DFT results

Compound  Space group  Case  Functional  Remark  ⁶⁹Ga quadrupolar coupling constant CQ [MHz]  Spin-up minus spin-down electron count in the atom's Voronoi cell [electrons]
wurtzite GaN  P63mc  As on N's site next to F on N's site, charge +1, spin 1/2, about C1 symmetry, nucleus: Ga with 3 N at 1.92 to 1.94 Å, 2.9 Å from the atom with the most spin  DD-PBE0 on HSE06 geometries  this charge is never the stable one  61.9  0.152